In–P bond cleavage in InCl2(H2O)-PH2 (a cluster model of InP) by HBr in aqueous solution, 3 further explicit waters, etchant at 1 mol/L, its parts already together, a path on which the metal first binds the new group / ωB97M-V/SMD//B3LYP-D4 (remark: this method missed its lab check; includes the metal's uptake of water; the metal may hold too few waters) / E_elec(RC) rel. to isolated reactants: -40.3 kJ/mol / ΔE‡_el (separated reactants → TS1, In-Br bond formation): -38.6 kJ/mol / ΔE_el(INT1, bond intact, new non-aqua ligand on the metal) vs. separated reactants: -68.6 kJ/mol / electronic energy of TS2 (H transfer) relative to the separated reactants: -15.8 kJ/mol / electronic energy of the second intermediate (bond intact, new non-water ligand on the metal) relative to separated reactants: -82.5 kJ/mol / relative electronic energy of TS3 (In-P scission, separated reactants set to zero): -69.3 kJ/mol